Calculated properties

According to r2SCAN+rVV10, PtPdSi2(010) (Pmn21, #31) (16.6 Å film) has an E_vac − EF of 5.01 eV.
At the LAK level, a (110)-oriented slab of sodium chloride (about 8 Å thick) shows a VBM depth below vacuum of 6.78 eV.
According to PBEsol, the (001) surface of rock-salt HfN (Fm-3m) (4.5 Å film) has an average nearest-neighbour interatomic distance of 2.206 Å, a z_max − z_min of the slab's atomic positions of 2.303 Å and a shortest interatomic contact of 2.206 Å.
At the MACE-MPA-0 (machine-learned potential) level, the neutral aluminum vacancy (next to 6 Al and 6 Ti) in Ti3Ta3Al2C4 (P3m1, #156) (48-atom cell, from the pure elements) shows an E_form of 2.28 eV.